Simulation summary

formula	space group	system	theory	remark	formation energy from the elements [eV per atom]	expt.
rhombohedral Tl4C3	No. 166	-	LDA	-	1.6	-
orthorhombic Hf2TiNbN4	No. 47	-	PBEsol	-	-1.8	-
HfSi4Ge5	Cm	-	PBEsol	-	0.2	-
trigonal GeGa4Te7	No. 164	-	rev-vdW-DF2	-	-0.2	-
tetragonal Mg4CuSe5	No. 139	-	PBE	-	-1.0	-
orthorhombic TiSi2O6	No. 21	-	PBE	-	-2.9	-
tetragonal BaCuOF	No. 129	-	PBE	-	-1.9	-
hexagonal NdNiAuSi3	No. 187	-	MACE-MPA-0 (machine-learned potential)	-	-0.4	-
SnSiO4	R-3m	-	WC	doubtful: it includes the strain energy of another functional's geometry	-1.8	-
ZrTi3Si4	Pm	-	PBE	-	-0.8	-
InB7P8	Pmm2	-	SCAN	doubtful: it includes the strain energy of another functional's geometry	0.2	-
Sr2LaIrO6	R-3	-	PBE	-	-2.3	-
monoclinic PtPdGeSi	No. 11	-	PBE	-	-0.5	-
orthorhombic Pb2TiZrO6	No. 38	-	MACE-MPA-0 (machine-learned potential)	doubtful: it relaxed to a cell whose proportions differ from the given one's by over 8%	-2.5	-
trigonal MoSiC2	No. 156	-	LDA	-	0.2	-
w-boron nitride	No. 186	-	PBE	-	-1.2	formation enthalpy -262 kJ/mol (w-BN (wurtzitic), 298 K, derived from measured w-BN to h-BN transformation enthalpy, differential scanning calorimetry)
tetragonal K3NbO8	No. 121	-	revTPSS	-	-1.4	-
tetragonal Pb2NbTiO6	No. 123	-	PBE	-	-2.1	-
VWSe4	P-6m2	-	rSCAN	doubtful: it includes the strain energy of another functional's geometry	-0.7	-
trigonal Cu4Al3GaO8	No. 164	-	MACE-MPA-0 (machine-learned potential)	-	-2.0	-
trigonal In2AlAsSb2	No. 156	-	rSCAN	doubtful: it includes the strain energy of another functional's geometry	-0.3	-
CoPS4	-	2D form	PBEsol	-	-0.3	-
hexagonal zirconium monochloride	No. 186	-	PBEsol	doubtful: it includes the strain energy of another functional's geometry	-1.0	ZrCl (R-3m): formation enthalpy -63 kcal/mol (single crystal, 298.15 K)
orthorhombic RuIr2NbO8	No. 65	-	PBE	-	-1.3	-